* cassiterite (tin dioxide), Nb on the Sn site paired with Zn on the Sn site, charge 0, spin 1/2, about Cs symmetry, nucleus: Sn with 6 O at 2.01 to 2.14 Å, 2.14 Å from the atom with the most spin: DD-PBE0 on HSE06 geometries (remark: the isotropic part lacks core polarization) isotropic component of the tin-119 hyperfine tensor 139 MHz, axial component b of the tin-119 hyperfine tensor (A∥ = A_iso + 2b) 5.41 MHz